* wurtzite ZnO with Li on 4.17% of the cation sites and B on 4.17% of the cation sites, stress-free, one quasi-random Zn44Li2B2O48 cell, uniform polarization reversal through the layered hexagonal structure: r2SCAN+rVV10 (remark: this method missed its lab check; real films switch at far lower fields) intrinsic coercive field from the path's steepest slope (forward) 21.0 MV/cm, intrinsic coercive field from the path's steepest slope (backward) 20.2 MV/cm
* Mg/Zr co-substituted wurtzite Al0.75Sc0.25N with cation-site fractions of 8.33% Mg and 8.33% Zr, stress-free, one quasi-random Al28Sc12Zr4Mg4N48 cell, uniform polarization reversal through the layered hexagonal structure: DFT (LDA) (remark: the same calculation in r2SCAN+rVV10 missed its lab check; real films switch at far lower fields) intrinsic coercive field from the path's steepest slope (forward) 5.1 MV/cm, intrinsic coercive field from the path's steepest slope (backward) 3.9 MV/cm
* polar orthorhombic (Pca21) ZrO2 with Mg on 6.25% of the cation sites and compensating vacancies on 3.12% of the O sites, (001) film at +2% biaxial strain, one quasi-random Zr30Mg2O62 cell, uniform polarization reversal with oxygen crossing the cation planes, through Pbcm: DFT-r2SCAN (remark: the same calculation in r2SCAN+rVV10 missed its lab check; includes an atom's hop to another site; real films switch at far lower fields) intrinsic coercive field from the path's steepest slope (forward) 16.1 MV/cm, intrinsic coercive field from the path's steepest slope (backward) 15.5 MV/cm
* Li/Ti co-substituted wurtzite GaN with cation-site fractions of 8.33% Li and 16.7% Ti, stress-free, one quasi-random Ga36Ti8Li4N48 cell, uniform polarization reversal through the layered hexagonal structure: DFT (LDA) (remark: the same calculation in r2SCAN+rVV10 missed its lab check; real films switch at far lower fields) intrinsic coercive field from the path's steepest slope (forward) 24.4 MV/cm, intrinsic coercive field from the path's steepest slope (backward) 25.9 MV/cm
* Mg/Ge co-substituted wurtzite GaN with cation-site fractions of 4.17% Mg and 4.17% Ge, stress-free, one quasi-random Ga44Mg2Ge2N48 cell, uniform polarization reversal through the layered hexagonal structure: DFT-r2SCAN (remark: the same calculation in r2SCAN+rVV10 missed its lab check; real films switch at far lower fields) intrinsic coercive field from the path's steepest slope (forward) 40.2 MV/cm, intrinsic coercive field from the path's steepest slope (backward) 40.4 MV/cm
* ferroelectric Pca21-phase Hf0.5Zr0.5O2 with uncompensated V_O (1.56% of O sites), (111) film at -2% biaxial strain, one quasi-random Hf16Zr16O63 cell, uniform polarization reversal through the tetragonal structure: DFT-PBEsol (remark: the same calculation in r2SCAN+rVV10 missed its lab check; real films switch at far lower fields) intrinsic coercive field from the path's steepest slope (forward) 11.1 MV/cm, intrinsic coercive field from the path's steepest slope (backward) 12.2 MV/cm
* polar orthorhombic (Pca21) ZrO2 with Y on 3.12% of the cation sites and Cl on 1.56% of the anion sites, stress-free, one quasi-random Zr31YO63Cl cell, uniform polarization reversal with oxygen crossing the cation planes, through Pbcm: DFT (LDA) (remark: the same calculation in r2SCAN+rVV10 missed its lab check; real films switch at far lower fields) intrinsic coercive field from the path's steepest slope (forward) 14.0 MV/cm, intrinsic coercive field from the path's steepest slope (backward) 13.8 MV/cm
* polar orthorhombic (Pca21) Hf0.5Zr0.5O2 with Al on 6.25% of the cation sites and H on 3.12% of the anion sites, stress-free, one quasi-random Hf15Zr15Al2O62H2 cell, uniform polarization reversal with the polar and spacer layers swapping roles: DFT (LDA) (remark: the same calculation in r2SCAN+rVV10 missed its lab check; the saddle didn't fully converge; real films switch at far lower fields) intrinsic coercive field from the path's steepest slope (forward) 9.1 MV/cm, intrinsic coercive field from the path's steepest slope (backward) 6.1 MV/cm
* polar o-ZrO2 with 6.25% of the cations replaced by Ga and 1.56% of the O sites left vacant as compensation, (001) film at -1% biaxial strain, one quasi-random Zr30Ga2O63 cell, uniform polarization reversal with the polar and spacer layers swapping roles: DFT (LDA) (remark: the same calculation in r2SCAN+rVV10 missed its lab check; real films switch at far lower fields) intrinsic coercive field from the path's steepest slope (forward) 9.2 MV/cm, intrinsic coercive field from the path's steepest slope (backward) 5.6 MV/cm
* wurtzite AlN with Ca on 16.7% of the cation sites and Hf on 16.7% of the cation sites, (0001) film at -1% biaxial strain, one quasi-random Al32Ca8Hf8N48 cell, uniform polarization reversal through the layered hexagonal structure: DFT-PBEsol (remark: the same calculation in r2SCAN+rVV10 missed its lab check; real films switch at far lower fields) intrinsic coercive field from the path's steepest slope (forward) 30.0 MV/cm, intrinsic coercive field from the path's steepest slope (backward) 29.9 MV/cm
* polar o-ZrO2 with 6.25% of the cations replaced by Er and 1.56% of the O sites left vacant as compensation, (111) film at -2% biaxial strain, one quasi-random Zr30Er2O63 cell, uniform polarization reversal with the polar and spacer layers swapping roles: r2SCAN+rVV10 (remark: this method missed its lab check; real films switch at far lower fields) intrinsic coercive field from the path's steepest slope (forward) 8.4 MV/cm, intrinsic coercive field from the path's steepest slope (backward) 5.6 MV/cm
* polar o-HfO2 with 3.12% of the cations replaced by Mg and 1.56% of the O sites left vacant as compensation, (001) film at +2% biaxial strain, one quasi-random Hf31MgO63 cell, uniform polarization reversal with oxygen crossing the cation planes, through Pbcm: DFT-PBEsol (remark: the same calculation in r2SCAN+rVV10 missed its lab check; real films switch at far lower fields) intrinsic coercive field from the path's steepest slope (forward) 16.9 MV/cm, intrinsic coercive field from the path's steepest slope (backward) 16.9 MV/cm